Crystal, Functional, Remark, "Computed E_g,ins [eV]"
interface between Sc₀.₆B₀.₄O₁.₅ and GaN, dielectric-dependent PBE0, a learned potential made the glass, 7.00
interface between Al₀.₇Ho₀.₃O₁.₅ and GaN, dielectric-dependent PBE0, a learned potential made the glass; 4f levels left out, 6.54